Simulation summary

formula; space group; system; theory; remark; result
ordered Mg0.5Zn0.5Te; P3m1; +1% biaxial strain in the (0001) plane; DFT-PBE; -; "lattice constant a 4.518 Å; lattice constant c 7.338 Å; density 4.415 g/cm³; mean distance to the nearest neighbour 2.725 Å; shortest distance from Zn to its first shell of neighbours 2.686 Å; longest distance from Zn to its first shell of neighbours 2.740 Å"
SnPtSe4; -; sheet, +0.75% biaxial strain in its plane; DFT-PBE; -; calculated band gap 0.89 eV
GaLu3O6; Cm; -; MACE-MPA-0 (machine-learned potential); without LO-TO splitting; top optical phonon 650 cm⁻¹
ordered GaP0.375As0.625; P2; -1.5% uniaxial strain along [100]; HSE06@PBE; -; calculated band gap 1.75 eV